DFT results

formula; space group; system; method; volume per atom [A^3/atom]
LaThW₂B₈; Amm2, orthorhombic; (001)-plane biaxial strain: +1.5%; DFT-PBEsol; 11.5
Ta2WTiO8; Pm; -; PW91; 11.5